low-density amorphous InGaZnO4 (5.24 g/cm³), O atom (bonded to 2 In, 1 Ga and 1 Zn at 1.93 to 2.33 Å), quenched structure 7, no defects | HSE06 on r2SCAN geometries (remark: such values missed their lab check; a learned potential made the glass; the sign means little, as η is near 1) | ¹⁷O quadrupole coupling C_Q (eQV_zz/h) -2.53 MHz